First-principles data

1. Zn3SeTe2 (space group P3m1): PBEsol heat of formation -0.5 eV/atom